First-principles data

1. HfO2(-111) (monoclinic, hydroxylated, terminal OH 2.3/nm², bridging OH 2.3/nm²), (cyclopentadienyl)tris(dimethylamido)hafnium adsorbed, 1.31 nm² supercell: ωB97M-V//r²SCAN+rVV10 (remark: not checked against measurements) molecular adsorption energy (negative if bound) -1.64 eV
2. TiN(111), with a full layer of O in the places of the next N, and H on one O in three, reaction Ru(acac)2(CO)2 → Ru(acac)2(CO)* + CO (Ru(acac)2(CO)2 = bis(acetylacetonato)dicarbonylruthenium), 1.62 nm² cell: r²SCAN+rVV10 (remark: this method missed its lab check on barriers; the saddle may be that of another motion) activation barrier (from the adsorbed state) 1.92 eV, transition-state energy (relative to the separated reactants) 0.85 eV
3. amorphous SiO2 surface bearing 4.1 OH groups per nm², reaction O-H* + Cu(hfac)2 → O-Cu(hfac)* + Hhfac (Cu(hfac)2 = bis(hexafluoroacetylacetonato)copper) at a full inhibitor layer of (dimethylamino)trimethylsilane (bound by SiMe3(NMe2) + H* → SiC3H9* + C2H7N; 2.8 per nm²), surface cell area 1.45 nm², p = 10 Pa: transition-state theory on rev-vdW-DF2//r²SCAN+rVV10 (remark: not checked against measurements; crowded by its periodic images; one patch of a glass that a learned potential made; the slab has a lower form; with estimated vibrations) Arrhenius activation energy of the reaction from the adsorbed state (250 °C) 2.17 eV, log10 of the rate constant of the reaction from the adsorbed state in s⁻¹ (250 °C) -9.2